First-principles data

PbZr3O4F6 (Fm-3m), at 12 GPa; HSE06@PBE; computed band gap 4.0 eV
Sr2SbF (P4/mmm); r2SCAN; computed band gap 0.3 eV